Relaxed structures from a DFT study of the etch step (*Ge)(*Si)(*SiH)Ge(OH) + H2O(g) → (*Ge)(*Si)Ge(OH)2 + *SiH2 (H2O breaking the Ge-Si dimer bond) on Si0.5Ge0.5(100)-(2×1), with one H on each dimer atom

They can include metastable forms, forms that only their symmetry keeps from distorting, and reference structures, such as a clean host or a free molecule. Many lattices were held, and may come from another functional. Learned potentials proposed many of the starting structures, and made any amorphous part.

A slab (28 Ge, 26 H, 2 O and 28 Si atoms), relaxed in r2SCAN+rVV10 with the first 32 atoms held:
84
Lattice="11.0667 0 0 0 11.0667 0 0 0 27.5" pbc="T T F"
H 3.598 0.842 6.015
H 9.121 0.841 6.005
H 4.704 1.916 6.021
H 10.257 1.954 6.036
H 0.807 3.582 6.037
H 6.372 3.599 6.017
H 1.93 4.685 6.029
H 7.483 4.721 6.046
H 9.133 6.326 6.044
H 3.584 6.371 6
H 4.724 7.489 6.036
H 10.237 7.505 6.044
H 0.831 9.102 6.049
H 6.342 9.119 6.042
H 1.928 10.234 6.017
H 7.467 10.225 6.018
Ge 2.767 0 6.959
Ge 8.3 0 6.959
Si 0 2.767 6.959
Ge 5.533 2.767 6.959
Ge 2.767 5.533 6.959
Si 8.3 5.533 6.959
Si 0 8.3 6.959
Si 5.533 8.3 6.959
Si 1.383 1.383 8.343
Ge 6.917 1.383 8.343
Si 4.15 4.15 8.343
Ge 9.683 4.15 8.343
Si 1.383 6.917 8.343
Si 6.917 6.917 8.343
Ge 4.15 9.683 8.343
Ge 9.683 9.683 8.343
Si 2.723 2.804 9.672
Si 0.055 5.51 9.704
Ge 5.533 5.536 9.726
Ge 2.752 8.284 9.746
Si 8.256 8.301 9.687
Si 5.546 11.047 9.719
Ge 11.065 0.048 9.767
Ge 8.335 2.74 9.792
Ge 4.112 1.383 10.996
Ge 9.665 6.898 10.987
Si 1.365 4.117 11.131
Si 6.935 4.165 11.066
Si 1.401 9.711 11.07
Si 9.718 1.401 11.242
Ge 4.16 6.925 11.229
Ge 6.906 9.667 11.172
Ge 5.531 2.779 12.371
Si 8.276 5.547 12.364
Ge 11.045 8.334 12.366
Si 2.763 11.063 12.387
Si 0.043 2.762 12.593
Ge 2.73 5.477 12.606
Ge 8.333 11.062 12.643
Si 5.539 8.31 12.653
Si 1.453 1.291 13.861
Ge 6.818 1.436 13.941
Ge 9.626 4.233 13.857
Si 6.987 6.841 13.851
Ge 1.274 6.957 13.913
Si 9.776 9.619 13.921
Si 4.101 9.788 13.86
Ge 4.218 4.072 13.959
Si 6.056 5.086 15.119
Si 10.511 6.049 15.142
Ge 8.793 7.793 15.129
Ge 2.247 8.868 15.074
Si 0.483 10.602 15.1
Si 4.994 0.469 15.15
Ge 3.254 2.187 15.189
Ge 7.766 3.327 15.165
H 5.41 0.057 16.52
H 5.72 5.496 16.515
H 10.868 5.663 16.541
H 0.129 10.965 16.499
H 2.837 2.597 16.614
H 8.191 2.992 16.613
H 8.365 8.158 16.569
O 2.799 8.447 16.772
H 2.249 7.75 17.147
H 2.783 10.08 17.552
O 2.688 11.049 17.634
H 3.463 0.268 18.126

A slab (28 Ge, 26 H, 2 O and 28 Si atoms), relaxed in r2SCAN+rVV10 with the first 32 atoms held:
84
Lattice="11.0667 0 0 0 11.0667 0 0 0 27.5" pbc="T T F"
H 3.598 0.842 6.015
H 9.121 0.841 6.005
H 4.704 1.916 6.021
H 10.257 1.954 6.036
H 0.807 3.582 6.037
H 6.372 3.599 6.017
H 1.93 4.685 6.029
H 7.483 4.721 6.046
H 9.133 6.326 6.044
H 3.584 6.371 6
H 4.724 7.489 6.036
H 10.237 7.505 6.044
H 0.831 9.102 6.049
H 6.342 9.119 6.042
H 1.928 10.234 6.017
H 7.467 10.225 6.018
Ge 2.767 0 6.959
Ge 8.3 0 6.959
Si 0 2.767 6.959
Ge 5.533 2.767 6.959
Ge 2.767 5.533 6.959
Si 8.3 5.533 6.959
Si 0 8.3 6.959
Si 5.533 8.3 6.959
Si 1.383 1.383 8.343
Ge 6.917 1.383 8.343
Si 4.15 4.15 8.343
Ge 9.683 4.15 8.343
Si 1.383 6.917 8.343
Si 6.917 6.917 8.343
Ge 4.15 9.683 8.343
Ge 9.683 9.683 8.343
Si 2.729 2.792 9.67
Si 0.048 5.532 9.705
Ge 5.533 5.534 9.727
Ge 2.757 8.276 9.748
Si 8.275 8.291 9.685
Si 5.531 11.052 9.719
Ge 11.06 0.049 9.766
Ge 8.332 2.743 9.791
Ge 4.091 1.366 11.03
Ge 9.688 6.926 11.036
Si 1.37 4.125 11.091
Si 6.936 4.168 11.071
Si 1.396 9.702 11.06
Ge 6.906 9.656 11.126
Si 9.712 1.402 11.238
Ge 4.16 6.915 11.236
Ge 5.53 2.774 12.377
Si 8.28 5.552 12.373
Ge 0.021 8.373 12.44
Si 2.717 11.027 12.419
Si 0.051 2.796 12.546
Ge 2.719 5.451 12.595
Si 5.577 8.303 12.623
Ge 8.308 11.037 12.603
Si 1.416 1.328 13.833
Ge 9.639 4.235 13.85
Si 4.15 9.784 13.819
Ge 6.835 1.429 13.928
Si 6.992 6.835 13.868
Ge 1.28 6.915 13.933
Si 9.738 9.646 13.939
Ge 4.231 4.08 13.966
Si 4.999 0.469 15.127
Ge 7.778 3.319 15.143
Si 6.074 5.074 15.135
Ge 8.79 7.794 15.149
Si 10.927 0.179 15.178
Ge 3.246 2.183 15.155
Si 10.506 6.042 15.167
Ge 2.891 8.255 15.156
H 9.922 1.207 15.584
O 4.203 7.178 15.788
H 0.475 10.717 16.418
H 5.339 0.039 16.516
H 2.828 2.513 16.608
H 8.196 2.964 16.59
H 5.842 5.363 16.576
H 10.855 5.635 16.558
H 3.918 6.769 16.615
H 8.361 8.155 16.588
O 2.094 8.842 16.654
H 2.577 9.571 17.059

A slab (28 Ge, 26 H, 2 O and 28 Si atoms), relaxed in r2SCAN+rVV10 with the first 32 atoms held:
84
Lattice="11.0667 0 0 0 11.0667 0 0 0 27.5" pbc="T T F"
H 3.598 0.842 6.015
H 9.121 0.841 6.005
H 4.704 1.916 6.021
H 10.257 1.954 6.036
H 0.807 3.582 6.037
H 6.372 3.599 6.017
H 1.93 4.685 6.029
H 7.483 4.721 6.046
H 9.133 6.326 6.044
H 3.584 6.371 6
H 4.724 7.489 6.036
H 10.237 7.505 6.044
H 0.831 9.102 6.049
H 6.342 9.119 6.042
H 1.928 10.234 6.017
H 7.467 10.225 6.018
Ge 2.767 0 6.959
Ge 8.3 0 6.959
Si 0 2.767 6.959
Ge 5.533 2.767 6.959
Ge 2.767 5.533 6.959
Si 8.3 5.533 6.959
Si 0 8.3 6.959
Si 5.533 8.3 6.959
Si 1.383 1.383 8.343
Ge 6.917 1.383 8.343
Si 4.15 4.15 8.343
Ge 9.683 4.15 8.343
Si 1.383 6.917 8.343
Si 6.917 6.917 8.343
Ge 4.15 9.683 8.343
Ge 9.683 9.683 8.343
Si 2.723 2.806 9.672
Si 0.054 5.513 9.705
Ge 5.532 5.534 9.725
Ge 2.754 8.28 9.747
Si 8.258 8.3 9.688
Si 5.549 11.046 9.718
Ge -0.001 0.045 9.765
Ge 8.334 2.74 9.792
Ge 4.112 1.381 10.99
Ge 9.667 6.901 10.993
Si 1.368 4.124 11.133
Si 6.933 4.164 11.067
Si 1.396 9.703 11.067
Si 9.716 1.397 11.237
Ge 4.161 6.919 11.231
Ge 6.908 9.663 11.172
Ge 5.531 2.775 12.371
Si 8.276 5.545 12.364
Ge 11.054 8.327 12.381
Si 2.766 11.052 12.373
Si 0.041 2.764 12.581
Ge 2.723 5.488 12.621
Ge 8.34 11.055 12.644
Si 5.54 8.306 12.651
Si 1.449 1.286 13.832
Si 4.091 9.774 13.849
Ge 6.823 1.431 13.938
Ge 9.631 4.233 13.855
Si 6.99 6.841 13.855
Ge 1.294 6.979 13.945
Si 9.781 9.615 13.932
Ge 4.22 4.077 13.957
Si 4.998 0.446 15.13
Si 6.071 5.073 15.115
Si 10.518 6.049 15.136
Ge 8.796 7.786 15.141
Ge 2.258 8.885 15.141
Si 0.496 10.609 15.095
Ge 3.26 2.169 15.153
Ge 7.778 3.315 15.166
H 5.353 0.04 16.519
H 5.738 5.478 16.517
H 10.849 5.636 16.538
H 0.161 11.019 16.49
H 2.829 2.516 16.603
H 8.185 2.979 16.62
H 8.368 8.145 16.581
O 2.787 5.71 16.735
O 2.689 8.548 16.846
H 1.957 5.271 16.952
H 2.803 7.587 16.956
H 3.483 5.128 17.06

A slab (28 Ge, 26 H, 2 O and 28 Si atoms), relaxed in r2SCAN+rVV10 with the first 32 atoms held:
84
Lattice="11.0667 0 0 0 11.0667 0 0 0 27.5" pbc="T T F"
H 3.598 0.842 6.015
H 9.121 0.841 6.005
H 4.704 1.916 6.021
H 10.257 1.954 6.036
H 0.807 3.582 6.037
H 6.372 3.599 6.017
H 1.93 4.685 6.029
H 7.483 4.721 6.046
H 9.133 6.326 6.044
H 3.584 6.371 6
H 4.724 7.489 6.036
H 10.237 7.505 6.044
H 0.831 9.102 6.049
H 6.342 9.119 6.042
H 1.928 10.234 6.017
H 7.467 10.225 6.018
Ge 2.767 0 6.959
Ge 8.3 0 6.959
Si 0 2.767 6.959
Ge 5.533 2.767 6.959
Ge 2.767 5.533 6.959
Si 8.3 5.533 6.959
Si 0 8.3 6.959
Si 5.533 8.3 6.959
Si 1.383 1.383 8.343
Ge 6.917 1.383 8.343
Si 4.15 4.15 8.343
Ge 9.683 4.15 8.343
Si 1.383 6.917 8.343
Si 6.917 6.917 8.343
Ge 4.15 9.683 8.343
Ge 9.683 9.683 8.343
Si 2.722 2.808 9.671
Si 0.054 5.514 9.705
Ge 5.53 5.535 9.725
Ge 2.751 8.281 9.747
Si 8.26 8.301 9.687
Si 5.551 11.046 9.718
Ge 11.064 0.045 9.767
Ge 8.333 2.739 9.792
Ge 4.116 1.386 10.985
Ge 9.668 6.902 10.995
Si 1.365 4.124 11.131
Si 6.934 4.166 11.066
Si 1.393 9.7 11.071
Si 9.715 1.396 11.24
Ge 4.157 6.92 11.23
Ge 6.914 9.666 11.172
Ge 5.532 2.777 12.371
Si 8.276 5.545 12.363
Ge 11.048 8.328 12.392
Si 2.765 11.06 12.362
Si 0.034 2.768 12.58
Ge 2.72 5.487 12.619
Si 5.549 8.301 12.641
Ge 8.342 11.055 12.655
Si 1.45 1.291 13.822
Si 4.112 9.788 13.827
Ge 6.825 1.44 13.944
Ge 9.636 4.247 13.856
Si 6.995 6.843 13.852
Ge 4.218 4.076 13.957
Ge 1.275 6.961 13.956
Si 9.769 9.604 13.954
Si 4.993 0.46 15.128
Si 6.063 5.084 15.113
Ge 2.261 8.902 15.075
Si 0.496 10.613 15.086
Ge 3.248 2.175 15.159
Ge 7.778 3.329 15.165
Si 10.513 6.039 15.183
Ge 8.792 7.772 15.168
H 5.345 0.033 16.513
H 5.717 5.5 16.507
H 0.209 11.041 16.486
H 2.815 2.516 16.603
H 8.18 2.991 16.62
H 10.854 5.576 16.553
H 8.311 8.141 16.586
O 2.671 8.607 16.836
H 3.393 7.975 16.929
O 0.025 8.224 17.486
H 0.997 8.312 17.493
H 10.769 8.971 17.997

A slab (28 Ge, 26 H, 2 O and 28 Si atoms), relaxed in r2SCAN+rVV10 with the first 32 atoms held:
84
Lattice="11.0667 0 0 0 11.0667 0 0 0 27.5" pbc="T T F"
H 3.598 0.842 6.015
H 9.121 0.841 6.005
H 4.704 1.916 6.021
H 10.257 1.954 6.036
H 0.807 3.582 6.037
H 6.372 3.599 6.017
H 1.93 4.685 6.029
H 7.483 4.721 6.046
H 9.133 6.326 6.044
H 3.584 6.371 6
H 4.724 7.489 6.036
H 10.237 7.505 6.044
H 0.831 9.102 6.049
H 6.342 9.119 6.042
H 1.928 10.234 6.017
H 7.467 10.225 6.018
Ge 2.767 0 6.959
Ge 8.3 0 6.959
Si 0 2.767 6.959
Ge 5.533 2.767 6.959
Ge 2.767 5.533 6.959
Si 8.3 5.533 6.959
Si 0 8.3 6.959
Si 5.533 8.3 6.959
Si 1.383 1.383 8.343
Ge 6.917 1.383 8.343
Si 4.15 4.15 8.343
Ge 9.683 4.15 8.343
Si 1.383 6.917 8.343
Si 6.917 6.917 8.343
Ge 4.15 9.683 8.343
Ge 9.683 9.683 8.343
Si 2.723 2.806 9.673
Si 0.054 5.513 9.705
Ge 5.532 5.535 9.725
Ge 2.754 8.28 9.746
Si 8.258 8.301 9.688
Si 5.549 11.046 9.718
Ge 11.066 0.046 9.765
Ge 8.333 2.741 9.791
Ge 4.112 1.382 10.991
Ge 9.667 6.901 10.993
Si 1.367 4.123 11.133
Si 6.934 4.166 11.066
Si 1.397 9.702 11.066
Si 9.716 1.398 11.237
Ge 4.162 6.92 11.231
Ge 6.907 9.663 11.171
Ge 5.533 2.777 12.371
Si 8.276 5.546 12.365
Ge 11.055 8.327 12.378
Si 2.766 11.05 12.372
Si 0.036 2.766 12.582
Ge 2.724 5.487 12.617
Ge 8.339 11.056 12.642
Si 5.543 8.305 12.652
Si 1.447 1.285 13.828
Si 4.091 9.77 13.848
Ge 6.832 1.442 13.94
Ge 9.634 4.241 13.858
Si 6.99 6.838 13.856
Ge 1.287 6.972 13.941
Si 9.774 9.61 13.928
Ge 4.228 4.084 13.957
Si 4.998 0.454 15.112
Ge 3.257 2.177 15.141
Si 6.064 5.085 15.131
Ge 8.799 7.779 15.14
Ge 2.262 8.861 15.136
Si 0.497 10.598 15.08
Ge 7.777 3.329 15.17
Si 10.525 6.045 15.155
H 5.347 0.056 16.51
H 5.72 5.493 16.523
H 10.859 5.638 16.549
H 0.149 11.017 16.475
H 2.834 2.511 16.596
H 8.19 2.985 16.62
H 8.368 8.154 16.575
O 2.687 8.337 16.79
H 2.811 9.126 17.349
H 3.375 0.46 17.801
H 1.887 0.166 17.991
O 2.763 10.844 18.101
